formula; symmetry; theory; magnetic moment [μB per atom]
Bi3RuAl2O9; P-3m1; GAM; 0.07